{"formula": "low-density a-InGaZnO₄ (ρ = 5.24 g/cm³)", "case": "Ga atom (with a share of the trapped electrons; neighbours O at 1.90, 1.92 and 1.95 Å; nearest metal Zn at 2.55 Å; 1.58 Å from the defect) at an O vacancy (charge 0; the missing O was bonded to 1 Ga and 2 Zn; nearest metals Ga at 1.6 Å, Zn at 1.7 Å, Zn at 2.1 Å, Zn at 2.9 Å and Ga at 3.0 Å)", "xc": "HSE06 ΔSCF on r2SCAN geometries", "remark": "not checked against measurements; a learned potential made the glass; includes a lasting rearrangement of the glass", "core-level Ga 2p binding-energy shift (relative to its element's mean in the defect-free film) [eV]": -0.69}
{"formula": "gaseous Ir(dmae)⁺", "case": "cation of: (2-dimethylaminoethoxo)iridium", "xc": "ωB97M-V//ωB97X-D3(BJ)", "ground-state spin multiplicity": 2}
{"formula": "TiN", "sg": "Fm-3m", "case": "self-supporting film (orientation (111), thickness 0.61 nm), conduction along [10-1] at 300 K, decomposed by atomic-sphere projection, 5 layers of atoms, each face ending in titanium", "xc": "r2SCAN", "remark": "magnetic here, unlike the bulk, perhaps spuriously", "share of the ballistic conductance (layer 1 from the top, Ti) [%]": 37.3, "share of the ballistic conductance (layer 2 from the top, N) [%]": 1.4, "share of the ballistic conductance (layer 3 from the top, Ti) [%]": 22.5}
{"formula": "unsupported ultrathin film of alpha-phase Al₂O₃ (corundum, R-3c) consisting of 12 cation layers parallel to (10-10)", "case": "indexing cell: 4.8 × 4.8 × 13.0 Å, in-plane lattice: relaxed, reference area: as cut, surfaces: bare", "xc": "r2SCAN+rVV10", "remark": "not checked against measurements", "mean bond length in cation layer 1 (counted from the surface, mean of both faces) [Å]": 1.801, "mean bond length in cation layer 2 (counted from the surface, mean of both faces) [Å]": 1.873, "mean bond length in cation layer 3 (counted from the surface, mean of both faces) [Å]": 1.882, "mean bond length in cation layer 4 (counted from the surface, mean of both faces) [Å]": 1.888, "mean bond length in cation layer 5 (counted from the surface, mean of both faces) [Å]": 1.893, "mean bond length in cation layer 6 (counted from the surface, mean of both faces) [Å]": 1.891}
{"formula": "wurtzite AlN with Ca on 16.7% of the cation sites and Si on 16.7% of the cation sites", "case": "(0001) film at +1% biaxial strain, one quasi-random Al32Ca8Si8N48 cell", "xc": "r2SCAN", "remark": "the same calculation in r2SCAN+rVV10 missed its lab check", "electromechanical coupling kt² [%]": 4.5}
{"formula": "CHCCHCCH on Al-terminated RuAl(100)", "xc": "rev-vdW-DF2", "shortest bond from adsorbate C to surface Al [Å]": 2.08, "shortest bond from adsorbate C to surface Ru [Å]": 2.17, "C-H bond length within the adsorbate [Å]": 1.10, "longest C-C bond length within the adsorbate [Å]": 1.46}
{"formula": "clean (110) surface of tungsten", "case": "surface W atom (bonded to 10 W, and to N and Hf of the adsorbate; 0.1 Å above the adsorbate-free surface's top heavy atom) beside the adsorbed product of the step Hf(NMe2)4 → Hf(NMe2)3* + NMe2*, 0.88 nm⁻² coverage", "xc": "r2SCAN+rVV10", "remark": "the product may have lower forms", "shortest bond length W-W [Å]": 2.70, "longest bond length W-W [Å]": 3.25, "bond length W-N (to the adsorbate) [Å]": 2.28, "bond length W-Hf (to the adsorbate) [Å]": 3.50}
{"formula": "gas-phase reaction AlCl2(NEtMe) → AlHCl2 + MeN=CHMe", "xc": "ωB97M-V//PBE0-D3(BJ)", "remark": "not checked against measurements; the saddle lies below the separated products", "activation enthalpy at 298 K (one step) [kJ/mol]": 142.8, "Gibbs energy of activation at 298 K and 1 bar (one step) [kJ/mol]": 146, "Gibbs energy of activation at 500 K and 1 bar (one step) [kJ/mol]": 148, "Gibbs energy of activation at 700 K and 1 bar (one step) [kJ/mol]": 149}
{"formula": "the gas-phase ligand exchange MoCl5 + SiH2Cl2 → MoHCl4 + SiHCl3", "xc": "ωB97X-D3(BJ)", "Mo-H distance (new bond in the first product) [Å]": 1.64, "Mo-H Mayer bond order (new bond in the first product)": 0.92, "Hirshfeld charge on the Mo in the first product [e]": 0.61, "Si-Cl distance (new bond in the second product) [Å]": 2.03, "Si-Cl Mayer bond order (new bond in the second product)": 1.22, "Hirshfeld charge on the Si in the second product [e]": 0.35}
{"formula": "the reaction Al(N(CH3)2)3* + RhCl(PF3)2* → Al(N(CH3)2)3Cl* + Rh(PF3)2* on Al/Rh-terminated RhAl(110)", "xc": "harmonic transition-state theory on RPBE//rev-vdW-DF2", "remark": "the saddle is only one stage's, and another may be higher; a much lower path may exist; DFT didn't follow the whole path", "log10 of the forward rate constant in s⁻¹ (200 °C, per site at unit coverages)": -17.6, "log10 of the forward rate constant in s⁻¹ (300 °C, per site at unit coverages)": -12.5, "log10 of the forward rate constant in s⁻¹ (400 °C, per site at unit coverages)": -8.9, "log10 of the backward rate constant in s⁻¹ (300 °C, per site at unit coverages)": -12.0}
{"formula": "charge-compensated In-doped tetragonal HfO₂ (P42/nmc) with In on 6.25% of cation sites and vacancies on 1.56% of O sites", "case": "epitaxial constraint: polar phase (001), biaxial strain -2%, orientation of lowest energy for this phase, 1 SQS, Hf₃₀In₂O₆₃", "xc": "r2SCAN", "remark": "not checked against measurements; the tetragonal cell is distorted, and is tetragonal only on average", "shortest edge of the pseudocubic cell [Å]": 4.939, "middle edge of the pseudocubic cell [Å]": 5.143, "longest edge of the pseudocubic cell [Å]": 5.147}
{"formula": "Al(Me-amd) adsorbed on Al-terminated θ-CuAl2(001) precovered with 10.9 Al per nm²", "case": "1.46 nm² cell, Me-amd: N,N'-dimethylacetamidinate", "xc": "r2SCAN+rVV10//rev-vdW-DF2", "remark": "the same calculation in rev-vdW-DF2 missed its lab check on clean surfaces; the surface itself rearranges", "formation energy (against Al(s), CH4(g), NH3(g) and H2(g)) [eV]": 2.76, "change in adsorption energy from the clean surface (positive if weaker) [eV]": -0.58}
{"formula": "NiAl", "sg": "Pm-3m", "case": "Sn on Al's site", "xc": "optB86b-vdW on r2SCAN geometries", "remark": "not checked against measurements", "solution energy (against bulk Sn and bulk Al) [eV]": 1.57}
{"formula": "NH₂/NH-terminated amorphous Si₃N₄ (4.3 NH₂/nm², 4.3 NH/nm²)", "case": "reaction [C5H7O2]* + Hf(MeCp)2Me2 → Me* + [C5H7O2]Hf(MeCp)2Me (Hf(MeCp)2Me2 = dimethylbis(methylcyclopentadienyl)hafnium) at a full inhibitor layer of acetylacetone (enol) (bound by Hacac + NH2* → C5H7O2* + NH3; 3.4 per nm²), less one molecule per cell,, 1.16 nm² supercell, gas pressure 10 Pa", "xc": "transition-state theory on r2SCAN+rVV10", "remark": "not checked against measurements; from a constrained structure, not a true saddle; its edge-sharing tetrahedra may be unusually reactive; one patch of a glass that a learned potential made; the slab has a lower form; with estimated vibrations", "log10 of the prefactor of the reaction from the adsorbed state in s⁻¹ (250 °C)": 11.3, "log10 of the rate constant of the reaction from the adsorbed state in s⁻¹ (250 °C)": -28.7}
{"formula": "hydroxylated hexagonal La₂O₃(0001) (10.0 OH/nm²)", "case": "reaction HfCl4 → HfCl3* + Cl*, 1.20 nm² periodic slab model", "xc": "r2SCAN+rVV10", "remark": "this method missed its lab check on barriers; includes a rearrangement of the surface; other bonds change too; the slab has a lower form; the surface has many forms, and lower ones may exist", "activation barrier (from the adsorbed state) [eV]": 0.74}
{"formula": "amorphous In₂O₃ (a-In₂O₃)", "case": "O atom (bonded to 3 In at 2.09 to 2.15 Å) (the lower in coupling of 2 such), defect-free, melt-quenched sample 2", "xc": "HSE06 on r2SCAN geometries", "remark": "such values missed their lab check; a learned potential made the glass", "quadrupole coupling C_Q of ¹⁷O [MHz]": 4.01}
{"formula": "MgO", "case": "substitutional osmium on the magnesium site, lowest-energy structure taken separately for each charge", "xc": "r2SCAN", "remark": "not checked against measurements", "relaxation volume (charge +1, Fermi level at the valence band top) [Å³]": 2.8, "relaxation volume (charge +1, Fermi level at the conduction band bottom) [Å³]": 12.6}
{"formula": "Cu substituting for Al at the coincidence interface of Al-terminated θ-CuAl2(001) with TiN(001)", "case": "one antisite atom per 0.72 nm², matched at 1:4 surface cells, rotated by 0°, TiN strained by 0.3% and 0.3%", "xc": "r2SCAN", "remark": "not checked against measurements; an idealized interface, with no sites tried inside the TiN", "free-surface segregation energy from a substitutional site in bulk CuAl2 (negative if bound) (antisite atom on the CuAl2 fracture surface) [eV]": -0.21}
{"formula": "OH-terminated amorphous SiO₂ (4.1 OH nm⁻²)", "case": "reaction O-H* + Hf(NMe2)4 → O-Hf(NMe2)3* + HNMe2 (Hf(NMe2)4 = tetrakis(dimethylamido)hafnium) at a full inhibitor layer of butyltrihydroxysilane (bound by Si(nBu)(OH)3 + H* → SiC4H11O2* + H2O; 2.8 per nm²), 1.45 nm² periodic slab model", "xc": "ωB97M-V//r2SCAN+rVV10", "remark": "not checked against measurements; one patch of a glass that a learned potential made; the slab has a lower form", "reaction energy (from the separated reactants to the adsorbed products) [eV]": -1.48}
{"formula": "otherwise hydrogen-covered silicon (001)-(2×1) surface with SB steps in the nonrebonded configuration", "case": "reaction GeH3* + H* → GeH2* + H2(g) (elimination from an adsorbed fragment; the group's H leaves with the other site's H) at two neighbouring atoms of a step's edge (Si-GeH3 and Si-H), 4.73 nm² simulation cell", "xc": "r2SCAN+rVV10", "remark": "other bonds change too; the path's product lies well above the lowest", "zero-point correction to the reaction energy (to the separated products) [eV]": -0.15}
{"formula": "one He atom on free-standing graphene with a six-atom hole (one ring)", "xc": "transition-state theory on HSE06-D3(BJ) on r2SCAN+rVV10 geometries", "remark": "not checked against measurements; rough, by a factor of ten or more; no tunnelling", "log10 of the rate of crossing the barrier through the sheet in s⁻¹ (per opening, from the gas at 1 bar, 25 °C)": 6.3, "log10 of the rate of crossing the barrier through the sheet in s⁻¹ (per opening, from the gas at 1 bar, 400 °C)": 7.1}
{"formula": "H₂ adsorbed on Mo(110) already carrying 1.1 C₆H₆ adsorbates per square nanometre", "case": "periodic surface cell of 1.75 square nanometres", "xc": "r2SCAN+rVV10//rev-vdW-DF2", "remark": "the same calculation in rev-vdW-DF2 missed its lab check on clean surfaces", "adsorption energy (negative if bound) [eV]": -0.48}
{"formula": "free-standing (001) slab of monoclinic (P21/c) Hf₀.₅Zr₀.₅O₂ with 8 cation layers", "case": "lateral cell dimensions optimized, areas counted as cut, Hf and Zr on alternating atomic planes, nothing adsorbed", "xc": "HSE06 on r2SCAN+rVV10 geometries", "remark": "not checked against measurements; the k-mesh can miss a band edge", "electron affinity (from the bulk band edge, face with the higher vacuum level) [eV]": 3.26, "electron affinity (from the bulk band edge, face with the lower vacuum level) [eV]": 3.08}
{"formula": "the gas-phase reaction As(vinyl)3 → AsH(vinyl)2 + C2H2", "xc": "PBE0-D3(BJ)", "remark": "not checked against measurements", "reaction enthalpy at 298 K [kJ/mol]": 178.4, "reaction entropy at 298 K and 1 bar [J/(mol K)]": 146}